First-principles data

| crystal | symmetry | system | functional | remark | result |
|---|---|---|---|---|---|
| monoclinic hafnia | - | defect pair of a F-on-O substitution and a Lu-on-Hf substitution, charge +1, spin 1/2, on the O site with 3 Hf at a mean 2.08 Å, about C1 symmetry, nucleus: O with 2 Hf at 2.13 to 2.15 Å and 1 Lu at 2.38 Å, with the most spin | PBEsol on HSE06 geometries | - | ¹⁷O isotropic hyperfine coupling constant -18.7 MHz; A_dip(¹⁷O) (A∥ = A_iso + 2A_dip) -66.3 MHz; ¹⁷O quadrupole coupling constant -7.36 MHz; Voronoi atomic spin population ρ 0.452 electrons |
| alpha-aluminum oxide | R-3c | defect pair of a Hf-on-Al substitution and an Al-site vacancy, charge +2, spin 2, about C1 symmetry, nucleus: O with 3 Al at 1.89 to 1.96 Å, 3.22 Å from the atom with the most spin | DD-PBE0 on HSE06 geometries | the ground state is unsure | ¹⁷O isotropic hyperfine coupling constant -14.4 MHz; A_dip(¹⁷O) (A∥ = A_iso + 2A_dip) -31.9 MHz; ¹⁷O quadrupole coupling constant -13.9 MHz; Voronoi atomic spin population ρ 0.835 electrons |
| ordered Hf0.5Zr0.5O2 | Pc | Cr-on-Hf substitution, polar orthorhombic phase, Hf and Zr in alternate (001) planes, charge +1, spin 1/2, about C1 symmetry, nucleus: O with 1 Cr at 1.83 Å, 1 Hf at 2.09 Å and 1 Zr at 2.24 Å, 1.83 Å from the atom with the most spin | HSE | may be spin-contaminated | ¹⁷O isotropic hyperfine coupling constant 4.37 MHz; A_dip(¹⁷O) (A∥ = A_iso + 2A_dip) -5.56 MHz; ¹⁷O quadrupole coupling constant -4.03 MHz; EFG asymmetry (Vxx − Vyy)/Vzz 0.27; Voronoi atomic spin population ρ -0.002 electrons; atomic s spin population ρs (PAW sphere) -0.001 electrons |
| monoclinic zirconium dioxide | - | Fe-on-Zr substitution, charge -2, spin 2, about C1 symmetry, nucleus: O with 2 Zr at 1.96 to 2.07 Å and 1 Fe at 2.09 Å, 2.09 Å from the atom with the most spin | PBEsol on HSE06 geometries | - | ¹⁷O isotropic hyperfine coupling constant -11.5 MHz; A_dip(¹⁷O) (A∥ = A_iso + 2A_dip) -2.08 MHz; ¹⁷O quadrupole coupling constant 0.47 MHz; Voronoi atomic spin population ρ 0.057 electrons |